Ni on Mo's site beside a vacancy of S in free-standing monolayer 2H-MoS2
functional: rev-vdW-DF2
remark: a lower bound, as the guest's own compounds aren't counted; not checked against measurements
formation energy when neutral (Mo-rich, with Ni from fcc Ni): 4.15 eV
formation energy when neutral (S-rich, with Ni from fcc Ni): 2.81 eV

substitutional defect Ru_Te in an unsupported 2H-MoTe₂ sheet one monolayer thick
functional: rev-vdW-DF2
remark: a lower bound, as the guest's own compounds aren't counted; not checked against measurements
formation energy when neutral (Mo-rich, with Ru from hcp Ru): 3.22 eV
formation energy when neutral (Te-rich, with Ru from hcp Ru): 3.49 eV

Si on W's site beside a vacancy of Se in free-standing monolayer 2H-WSe2
functional: r2SCAN+rVV10
remark: a lower bound, as the guest's own compounds aren't counted; not checked against measurements
formation energy when neutral (W-rich, with Si from diamond-structure Si): 4.12 eV
formation energy when neutral (Se-rich, with Si from diamond-structure Si): 3.31 eV

Si on Ga's site in free-standing monolayer GaTe
functional: r2SCAN+rVV10
remark: not checked against measurements
formation energy when neutral (from diamond-structure Si and solid Ga): 1.94 eV